Within DFT-PBEsol, ScHfNi (space group P4/nmm) is found to have a calculated band gap Eg of 0.00 eV.
Sr2VWO6 (space group Fm-3m) was studied in DFT (r2SCAN) (remark: not the ground state), where its electronic density of states near the Fermi level (within about 0.2 eV) equals 0.287 states/eV per atom, its spin polarization near the Fermi level equals 36.46 % and its highest spin moment of any atom equals 1.850 μ_B.
Within DFT-PBEsol, tetragonal YC2 (space group I4/mmm) (-1% biaxial strain in the (001) plane) is found to have an electronic density of states near the Fermi level (within about 0.2 eV) of 0.251 states/eV per atom, an average vF of 9.433 10⁵ m/s, an energy relative to the unstrained structure of 2.433 meV atom⁻¹ and an average in-plane stress (σxx + σyy)/2 (tensile > 0) of -2.964 GPa.
Within EAM (force field), Ta4AlW5 (space group P4/mmm) (-1% biaxial strain in the (001) plane) is found to have a minimum optical phonon frequency ω_min at the Γ point (imaginary modes negative) of 48.08 1/cm.
Ba2Rh2Zn (space group R-3m) was studied in hybrid DFT (HSE06), where its mean atomic volume equals 33.6 Å3/atom.
BaSrHf2O6 (space group R3) was studied in DFT (r2SCAN), where its mean atomic volume equals 15.4 Å3/atom.
BaAg2SnS2Se2 (space group C2) (+2% biaxial strain in the (001) plane) was studied in TM, where its energy relative to the unstrained structure equals 2.641 meV atom⁻¹ and its average in-plane stress (σxx + σyy)/2 (tensile > 0) equals 0.911 GPa.
ZrMo (space group P4/nmm) was studied in r²SCAN+D3(BJ)-ATM (remark: doubtful), where its average vF equals 3.788 10⁵ m/s.